We ran PBEsol on the band of the Hf-N stretch of NH2 bonded to Hf (mixed with the motion of the slab's own bonds; one mode per cell) at the reacting site after the step O-HfCl3* + NH3 → O-HfCl2(NH2)* + HCl (earlier: HfCl4 binds at O-H and loses Cl as HCl) on α-cristobalite SiO2(101) with 4.9 single silanols per nm² (1.6 nm² cell) (remark: not checked against measurements; another conformer than in r2SCAN+rVV10; the product may have lower forms; less sure, as it couples to atoms that were held; rough, from few k-points) and found that its infrared intensity (per cell, summed over both in-plane directions) is 13 km/mol.